First-principles data

DFT-PBEsol predicts that a neutral Va(Rh) center in Au3Hf2Rh (space group P4mm) (supercell size: 24 atoms, reference: pure elements) has a defect formation enthalpy ΔHf of 1.86 eV.
mBEEF gives a neutral Va(La) center in GeKLaSe4 (space group P21) (supercell size: 28 atoms, reference: pure elements) (remark: doubtful: it includes the strain energy of another functional's geometry) a defect formation enthalpy ΔHf of 8.05 eV.
MS1 predicts that a neutral Ru(Mg) center in IrMgRuSn (space group F-43m) (supercell size: 32 atoms, reference: pure elements) (remark: doubtful: it includes the strain energy of another functional's geometry) has a defect formation enthalpy ΔHf of 1.98 eV.
r2SCAN+D3(BJ) predicts that a neutral Va(Ag) center in Ag2CaF8Zn (space group C2/m) (supercell size: 24 atoms, reference: pure elements) (remark: doubtful: it includes the strain energy of another functional's geometry) has a defect formation enthalpy ΔHf of 2.79 eV.
DFT-PBEsol predicts that a neutral Va(Mg) center (next to 1 Ga, 10 Mg and 1 Zn) in GaMg14Zn (space group P-6m2) (supercell size: 48 atoms, reference: pure elements) (remark: doubtful) has a defect formation enthalpy ΔHf of 0.64 eV.
SOGGA gives a neutral Va(In) center in HfInPd6 (space group P4/mmm) (supercell size: 32 atoms, reference: pure elements) a defect formation enthalpy ΔHf of 3.95 eV.
DFT-HSE06 gives a neutral Va(Y) center in NSc2Y (space group R-3m) (supercell size: 36 atoms, reference: pure elements) (remark: doubtful: it includes the strain energy of another functional's geometry) a defect formation enthalpy ΔHf of 0.03 eV.
DFT-PBEsol gives a neutral Va(O) center (site 1 of 5) in AgBiO8W2 (space group C2/m) (supercell size: 24 atoms, reference: pure elements) a defect formation enthalpy ΔHf of 3.81 eV.
DFT-r2SCAN gives a neutral Ir(Rh) center in IrRh (space group Pmmn) (32-atom supercell, Ir-rich conditions) a defect formation enthalpy ΔHf of -0.02 eV.
DFT-PBEsol gives a neutral Te(i) center in CuO6SrTe (space group P312) (supercell size: 27 atoms, reference: pure elements) a defect formation enthalpy ΔHf of -3.08 eV.
DFT-r2SCAN predicts that a neutral Se(Ag) center in Ag4Se5Sn (space group I4/m) (supercell size: 40 atoms, reference: pure elements) has a defect formation enthalpy ΔHf of 0.74 eV.
DFT-PBEsol gives a neutral Va(Ba) center in AuBaScSe3 (space group P21/m) (supercell size: 24 atoms, reference: pure elements) a defect formation enthalpy ΔHf of 5.01 eV.
DFT-PBEsol predicts that a neutral Li(Y) center in scheelite F4LiY (supercell size: 24 atoms, reference: pure elements) (remark: doubtful: the cell, or its vacuum, may be too small for this result) has a defect formation enthalpy ΔHf of 12.88 eV.
DFT-r2SCAN gives a neutral Va(Au) center (next to 2 Si) in Au3Ba2Si (space group Pmm2) (supercell size: 24 atoms, reference: pure elements) a defect formation enthalpy ΔHf of 1.64 eV.
DFT-HSE06 gives a neutral Va(Zn) center (next to 4 Te) in HgSTe4Zn4 (space group Cm) (supercell size: 30 atoms, reference: pure elements) (remark: doubtful: it includes the strain energy of another functional's geometry) a defect formation enthalpy ΔHf of 3.27 eV.
PBEsol+D3(BJ) predicts that a neutral As-on-Al antisite in GaAlPAs (space group P3m1) (36-atom cell, from the pure elements) (remark: doubtful: it includes the strain energy of another functional's geometry) has a defect formation enthalpy ΔHf of 2.32 eV.
DFT (LDA) predicts that a neutral S vacancy (site 2 of 4) in Sc5S7 (space group C2/m) (36-atom cell, Sc-rich) (remark: doubtful: it includes the strain energy of another functional's geometry) has a defect formation enthalpy ΔHf of 0.69 eV.
DFT-HSE06 predicts that a neutral Va(P) center (site 3 of 7) in Al3GaIn3P7 (space group Cm) (supercell size: 42 atoms, reference: pure elements) (remark: doubtful: it includes the strain energy of another functional's geometry) has a defect formation enthalpy ΔHf of 4.36 eV.
DFT-HSE06 predicts that a neutral H vacancy in H4MnO2Br2 (space group C2/m) (36-atom cell, from the pure elements) (remark: not the ground state; doubtful: it includes the strain energy of another functional's geometry) has a defect formation enthalpy ΔHf of 2.13 eV.
DFT-r2SCAN gives a neutral Mg(Pb) center (next to 5 Se and 1 Te) in Mg2Pb2Se3Te (space group P1) (supercell size: 32 atoms, reference: pure elements) a defect formation enthalpy ΔHf of -1.29 eV.
MACE-MPA-0 (machine-learned potential) predicts that a neutral Va(Pd) center (next to 2 Ni and 10 Pd) in NiPd7 (space group Fm-3m) (32-atom supercell, Ni-rich conditions) has a defect formation enthalpy ΔHf of 1.28 eV.
PET-MAD-S 1.6 (machine-learned potential) gives a neutral Va(N) center (next to 3 Nb and 3 Ti) in C2N2Nb3Ti (space group R3m) (supercell size: 32 atoms, reference: pure elements) a defect formation enthalpy ΔHf of 2.07 eV.
DFT-PBEsol gives a neutral Va(S) center in InS2Sc4 (space group Cmcm) (supercell size: 28 atoms, reference: pure elements) (remark: doubtful: it relaxed to a cell whose proportions differ from the given one's by over 8%) a defect formation enthalpy ΔHf of 4.63 eV.
DFT (LDA) predicts that a neutral Va(Sn) center in PtS6SnZr (space group Cm) (supercell size: 36 atoms, reference: pure elements) (remark: doubtful: it includes the strain energy of another functional's geometry) has a defect formation enthalpy ΔHf of 3.71 eV.